First-principles data

Mg2Cd4Te5S (Cm); PET-MAD-S 1.6 (machine-learned potential); shear modulus (Hill average) 14.61 GPa; Young's modulus (Hill average) 39.05 GPa; highest zone-centre vibration of the computed cell 308.7 cm⁻¹; energy of mixing from MgCd2S3 and MgCd2Te3 in the Imm2 structure 9.057 meV/atom; Poisson's ratio (Hill average) 0.337; longitudinal speed of sound in a polycrystal 3.461 km/s
Bi3AsSe6 (Cm); MACE-MPA-0+D3(BJ) (machine-learned potential); shear modulus (Hill average) 15.48 GPa; Young's modulus (Hill average) 40.42 GPa
Sb4Se3Te3 (P2/m); PET-OMat-S+D3(BJ) (machine-learned potential); shear modulus (Hill average) 21.76 GPa; Young's modulus (Hill average) 54.51 GPa; Poisson's ratio (Hill average) 0.253; longitudinal speed of sound in a polycrystal 3.220 km/s; transverse speed of sound in a polycrystal 1.852 km/s; elastic Debye temperature 199.4 K
ordered Ga0.5Al0.5Bi (P3m1); DFT-PBEsol; shear modulus (Hill average) 21.48 GPa; Young's modulus (Hill average) 55.16 GPa; elastic constant C11 73.93 GPa; elastic constant C12 31.33 GPa; elastic constant C13 21.32 GPa; elastic constant C33 87.96 GPa
Co2Ni3CuAl6 (Pmm2); PET-OMat-S (machine-learned potential); shear modulus (Hill average) 74.50 GPa; Young's modulus (Hill average) 192.6 GPa
ordered NaBr0.25Cl0.75 (Pm-3m); DFT-PBEsol; shear modulus (Hill average) 14.54 GPa; Young's modulus (Hill average) 36.62 GPa; highest zone-centre vibration of the computed cell 201.5 cm⁻¹; energy of mixing from NaBr and NaCl in the Fm-3m structure 9.358 meV/atom; Poisson's ratio (Hill average) 0.259; longitudinal speed of sound in a polycrystal 4.216 km/s
TaV2Nb3C6 (C2/m); PET-OMAD-S (machine-learned potential); shear modulus (Hill average) 156.2 GPa; Young's modulus (Hill average) 394.6 GPa; highest zone-centre vibration of the computed cell 733.7 cm⁻¹; energy of mixing from TaNbC2 and VNbC2 in the C2/m structure 9.192 meV/atom; Poisson's ratio (Hill average) 0.263; longitudinal speed of sound in a polycrystal 7.563 km/s
SnGe3S6Se2 (R-3m); DFT (LDA) (remark: doubtful: differences from other cells or methods may come from unequal k-meshes, smearings or other settings); shear modulus (Hill average) 30.29 GPa; Young's modulus (Hill average) 76.06 GPa; elastic constant C11 97.69 GPa; elastic constant C12 33.60 GPa; elastic constant C13 24.69 GPa; elastic constant C33 105.5 GPa